crystal & space group & system & theory & remark & result \\
\hline
a-In-Ga-O (cation ratio In:Ga = 3:1) & - & In atom (neighbours O at 2.10, 2.10, 2.21, 2.27 and 2.50 Å; H at 1.84 Å; nearest metal Ga at 3.10 Å; 1.84 Å from the defect) at interstitial H (charge -1; as H on metal; nearest metals In at 1.8 Å, In at 2.3 Å, Ga at 2.4 Å, Ga at 2.6 Å and Ga at 2.9 Å) & HSE06 ΔSCF on r2SCAN geometries & not checked against measurements; a learned potential made the glass; it may ionize in a larger cell; usually not the lowest form at this charge; without the cell's charged background, about 0.2 eV higher per unit of positive charge & indium 3d core-level binding energy minus its mean value in the film without defects -0.68 eV \\
amorphous phase of In-Ga-Zn-O with 3:2:1 cation stoichiometry & - & In atom (with a share of the trapped electrons; neighbours O at 2.08, 2.13 and 2.18 Å; nearest metal In at 2.92 Å; 1.67 Å from the defect) at an O vacancy (charge 0; the missing O was bonded to 4 In; nearest metals In at 1.7 Å, In at 2.1 Å, In at 2.1 Å, In at 2.3 Å and Ga at 3.3 Å) & LAK ΔSCF on r2SCAN geometries & not checked against measurements; a learned potential made the glass & indium 3d core-level binding energy minus its mean value in the film without defects -0.35 eV \\
a-In-Zn-O (cation ratio In:Zn = 5:1) & - & metal with a share of the trapped electrons at interstitial H (charge -1; with two electrons trapped on metals) & HSE06 ΔSCF on r2SCAN geometries & not checked against measurements; a learned potential made the glass; without the cell's charged background, about 0.2 eV higher per unit of positive charge; most sites may ionize in a larger cell; some sites aren't minima in HSE06; most sites include a lasting rearrangement of the glass; most sites are probably less stable than at charge +1 & average In 3d binding energy shift for 44 sites occupied by In, with respect to the In average in the defect-free film -0.42 eV; minimum In 3d core-level binding-energy shift over 44 In sites (relative to the In mean in the defect-free film) -0.87 eV; In 3d BE shift vs. the defect-free film's In mean (highest of 44 sites occupied by In) 0.03 eV; avg. ΔBE(In 3d) (13 sites bonded to 3 O, vs. mean In BE of the defect-free film) -0.35 eV; avg. ΔBE(In 3d) (17 sites bonded to 4 O, vs. mean In BE of the defect-free film) -0.44 eV; avg. ΔBE(In 3d) (14 sites bonded to 5 O, vs. mean In BE of the defect-free film) -0.46 eV \\
amorphous phase of In-Ga-Zn-O with 1:2:1 cation stoichiometry & - & In atom (neighbours O at 2.13, 2.15, 2.17, 2.24, 2.31, 2.37 and 2.59 Å; nearest metal Ga at 3.00 Å), non-defective cell, melt-quench realization 5 & LAK ΔSCF on r2SCAN geometries & not checked against measurements; a learned potential made the glass & indium 3d core-level binding energy minus its mean value in the film without defects -0.11 eV \\
amorphous In-Ga-Zn oxide (In:Ga:Zn = 10:1:1) & - & In atom (with a share of the trapped electrons; neighbours O at 2.16, 2.19, 2.22 and 2.28 Å; nearest metal In at 2.95 Å; 2.94 Å from the defect) at interstitial H (charge -1; as a hydroxyl; nearest metals In at 2.4 Å, In at 2.5 Å, In at 2.7 Å, In at 2.9 Å and Ga at 3.2 Å) & LAK ΔSCF on r2SCAN geometries & not checked against measurements; a learned potential made the glass; it may ionize in a larger cell; metals trap two of the electrons, and in HSE06 such forms are almost never as stable as charge +1; includes a lasting rearrangement of the glass; without the cell's charged background, about 0.2 eV higher per unit of positive charge & indium 3d core-level binding energy minus its mean value in the film without defects -0.47 eV \\
amorphous In-Zn oxide (In:Zn = 1:2) & - & In atom (with a share of the trapped electrons; neighbours O at 2.14, 2.15 and 2.20 Å; nearest metal Zn at 2.58 Å; 1.81 Å from the defect) at an O vacancy (charge 0; the missing O was bonded to 2 In and 2 Zn; nearest metals In at 1.8 Å, Zn at 1.8 Å, Zn at 2.5 Å, In at 2.7 Å and Zn at 3.1 Å) & HSE06 ΔSCF on r2SCAN geometries & not checked against measurements; a learned potential made the glass & indium 3d core-level binding energy minus its mean value in the film without defects -0.29 eV \\
a-In-Zn-O (cation ratio In:Zn = 2:1) & - & In atom (with a share of the trapped electrons; neighbours O at 2.14, 2.15, 2.15 and 2.21 Å; nearest metal In at 2.73 Å; 2.3 Å from the defect) at an O vacancy holding one H (charge -1; as H on metal; the missing O was bonded to 3 In; nearest metals In at 1.7 Å, In at 2.3 Å, In at 2.5 Å, In at 3.0 Å and In at 3.0 Å) & r2SCAN ΔSCF & not checked against measurements; a learned potential made the glass; the structure isn't a minimum in HSE06; it may ionize in a larger cell; metals trap two of the electrons, and in HSE06 such forms are almost never as stable as charge +1; without the cell's charged background, about 0.2 eV higher per unit of positive charge & indium 3d core-level binding energy minus its mean value in the film without defects -0.26 eV \\
amorphous phase of In-Ga-Zn-O with 2:1:3 cation stoichiometry & - & In atom (with a share of the trapped electrons; neighbours O at 2.25, 2.27, 2.31, 2.36 and 2.41 Å; nearest metal Zn at 3.03 Å; 1.91 Å from the defect) at an O vacancy (charge 0; the missing O was bonded to 3 In; nearest metals In at 1.9 Å, In at 2.0 Å, In at 2.6 Å, Ga at 2.7 Å and Ga at 3.2 Å) & LAK ΔSCF on r2SCAN geometries & not checked against measurements; a learned potential made the glass & indium 3d core-level binding energy minus its mean value in the film without defects -0.35 eV \\
amorphous phase of In-Ga-Zn-O with 4:1:1 cation stoichiometry & - & In atom (neighbours O at 2.12, 2.13, 2.15, 2.16 and 2.19 Å; H at 1.94 Å; nearest metal In at 2.98 Å; 1.94 Å from the defect) at an O vacancy holding one H (charge +1; as H on metal; the missing O was bonded to 4 In; nearest metals In at 2.1 Å, In at 2.3 Å, In at 2.5 Å, In at 2.6 Å and Ga at 3.3 Å) & r2SCAN ΔSCF & not checked against measurements; a learned potential made the glass; without the cell's charged background, about 0.2 eV higher per unit of positive charge & indium 3d core-level binding energy minus its mean value in the film without defects 0.19 eV \\
amorphous form of In2O3 & - & In atom (with a share of the trapped electrons; neighbours O at 2.16, 2.19, 2.24, 2.28 and 2.30 Å; nearest metal In at 3.06 Å; 2.09 Å from the defect) at an O vacancy with one H 2.8 Å away (charge -1; as H on metal; the missing O was bonded to 4 In; the metals nearest to the vacant site are In at 1.8 Å, In at 2.1 Å, In at 2.1 Å, In at 2.6 Å and In at 3.7 Å) & r2SCAN ΔSCF & not checked against measurements; a learned potential made the glass; it may ionize in a larger cell; metals trap two of the electrons, and in HSE06 such forms are almost never as stable as charge +1; without the cell's charged background, about 0.2 eV higher per unit of positive charge & indium 3d core-level binding energy minus its mean value in the film without defects 0.10 eV \\
amorphous phase of In-Ga-Zn-O with 5:1:6 cation stoichiometry & - & In atom (neighbours O at 2.06, 2.11, 2.14, 2.15 and 2.19 Å; nearest metal Zn at 3.12 Å), non-defective cell, melt-quench realization 5 & r2SCAN ΔSCF & not checked against measurements; a learned potential made the glass & indium 3d core-level binding energy minus its mean value in the film without defects -0.14 eV \\
a-In-Ga-O (cation ratio In:Ga = 2:1) & - & In atom (neighbours O at 2.01, 2.09, 2.10, 2.17 and 2.63 Å; nearest metal Ga at 3.07 Å), non-defective cell, melt-quench realization 8 & LAK ΔSCF on r2SCAN geometries & not checked against measurements; a learned potential made the glass & indium 3d core-level binding energy minus its mean value in the film without defects 0.59 eV \\
wurtzite GaN & P63mc & In on Ga's site next to interstitial H, charge +1, atom: In with 4 N at 2.08 to 2.23 Å, part of the defect & HSE06 ΔSCF on r2SCAN geometries & such values missed their lab check, which had only other elements & In 3d BE shift referenced to the indium-on-gallium defect with charge 0 1.05 eV \\
amorphous In-Ga oxide (In:Ga = 1:2) & - & In atom (with a share of the trapped electrons; neighbours O at 2.09, 2.17, 2.17, 2.23 and 2.35 Å; nearest metal Ga at 2.73 Å; 4.86 Å from the defect) at interstitial H (charge -1; as a hydroxyl; nearest metals Ga at 2.4 Å, Ga at 2.5 Å, Ga at 2.5 Å, In at 2.9 Å and Ga at 3.2 Å) & r2SCAN ΔSCF & not checked against measurements; a learned potential made the glass; metals trap two of the electrons, and in HSE06 such forms are almost never as stable as charge +1; without the cell's charged background, about 0.2 eV higher per unit of positive charge & indium 3d core-level binding energy minus its mean value in the film without defects -0.71 eV \\
amorphous SiO2 on amorphous InGaZnO4 (model 2) & - & In atom (bonded to 4 O at 2.04 to 2.11 Å; 1.4 Å from the defect's centre; at the interface) at an O vacancy with added 2 H (charge +2; 1.1 Å into the amorphous SiO2 from the interface) in a stack & HSE06 ΔSCF & atoms' shifts narrowly missed their lab check; one small model of the interface & ΔBE(In 3d) vs. the interior mean of defect-free amorphous InGaZnO4 1.77 eV \\
zinc-blende indium(III) phosphide & - & Os-for-In substitution, charge +1, atom: In with 4 P at 2.55 to 2.64 Å, 4.1 Å from the defect & PBEsol ΔSCF on r2SCAN geometries & such values missed their lab check, which had only other elements; one k-point can split like atoms by about 0.3 eV & In 3d core-level shift relative to the perfect crystal 0.13 eV \\
amorphous In-Ga-Zn oxide (In:Ga:Zn = 1:3:2) & - & metal with a share of the trapped electrons at an O vacancy (charge 0) & HSE06 ΔSCF on r2SCAN geometries & not checked against measurements; a learned potential made the glass; some sites include a lasting rearrangement of the glass & average In 3d binding energy shift for 15 sites occupied by In, with respect to the In average in the defect-free film -0.39 eV; minimum In 3d core-level binding-energy shift over 15 In sites (relative to the In mean in the defect-free film) -0.74 eV; In 3d BE shift vs. the defect-free film's In mean (highest of 15 sites occupied by In) 0.05 eV; intersite spread in the chemical shift of the In 3d photoelectron binding energy (1σ, restricted to the 15 sites where that atom is In) 0.24 eV; avg. ΔBE(In 3d) (6 sites bonded to 3 O, vs. mean In BE of the defect-free film) -0.40 eV; avg. ΔBE(In 3d) (7 sites bonded to 4 O, vs. mean In BE of the defect-free film) -0.34 eV \\
bilayer of a-HfO2 on top of a-InGaZn4O7 & - & In atom (bonded to 4 O at 2.15 to 2.28 Å; 1.9 Å from the defect's centre; 4.1 Å into the amorphous InGaZn4O7 from the interface) at an O vacancy (charge 0; 5.5 Å into the amorphous InGaZn4O7 from the interface) in a stack & r2SCAN ΔSCF on HSE06 geometries & atoms' shifts narrowly missed their lab check; one small model of the interface & ΔBE(In 3d) vs. the interior mean of defect-free amorphous InGaZn4O7 -0.04 eV \\
amorphous phase of In-Ga-Zn-O with 1:4:1 cation stoichiometry & - & In atom (neighbours O at 2.02, 2.06, 2.07 and 2.08 Å; nearest metal Ga at 3.32 Å), non-defective cell, melt-quench realization 6 & LAK ΔSCF on r2SCAN geometries & not checked against measurements; a learned potential made the glass & indium 3d core-level binding energy minus its mean value in the film without defects 0.21 eV \\
amorphous phase of In-Ga-Zn-O with 2:3:1 cation stoichiometry & - & In atom (neighbours O at 2.13, 2.18, 2.22, 2.25 and 2.41 Å; H at 1.90 Å; nearest metal Zn at 3.20 Å; 1.9 Å from the defect) at interstitial H (charge -1; as H on metal; nearest metals In at 1.9 Å, In at 2.0 Å, Ga at 3.0 Å, Ga at 3.2 Å and In at 3.4 Å) & LAK ΔSCF on r2SCAN geometries & not checked against measurements; a learned potential made the glass; the structure isn't a minimum in HSE06; usually not the lowest form at this charge; without the cell's charged background, about 0.2 eV higher per unit of positive charge & indium 3d core-level binding energy minus its mean value in the film without defects 0.06 eV \\
amorphous phase of In-Ga-Zn-O with 1:1:4 cation stoichiometry & - & In atom (with a share of the trapped electrons; neighbours O at 2.04, 2.10 and 2.30 Å; nearest metal Zn at 2.73 Å; 1.82 Å from the defect) at an O vacancy holding one H (charge -1; as H on metal; the missing O was bonded to 1 In and 2 Zn; nearest metals Zn at 1.6 Å, Zn at 1.8 Å, In at 1.8 Å, In at 2.8 Å and Zn at 2.8 Å) & LAK ΔSCF on r2SCAN geometries & not checked against measurements; a learned potential made the glass; metals trap two of the electrons, and in HSE06 such forms are almost never as stable as charge +1; without the cell's charged background, about 0.2 eV higher per unit of positive charge & indium 3d core-level binding energy minus its mean value in the film without defects -0.30 eV \\
bilayer of a-Al2O3 on top of a-InGaZnO4 & - & In atom (bonded to 5 O at 2.11 to 2.41 Å and 1 Cl at 2.58 Å; bonded to the added Cl; 0.4 Å into the amorphous Al2O3 from the interface) at an O vacancy with added Cl (charge +1; 2.1 Å into the amorphous Al2O3 from the interface) in a stack & PBEsol ΔSCF on HSE06 geometries & atoms' shifts narrowly missed their lab check; one small model of the interface; includes a wider rearrangement of the stack & In 3d core-level shift relative to the same atom in the defect-free structure 0.64 eV; In 3d core-level shift in the initial-state approximation, with respect to the same atom in the absence of the defect 0.78 eV; final-state contribution to the In 3d core-level shift relative to the same atom without the defect -0.14 eV \\